Computed values

Compound	Space group	Functional	Mean distance from the Mo site to its 7 nearest neighbours [Å]
ordered Mo0.5W0.5O2	Pc	DFT (PBE)	2.098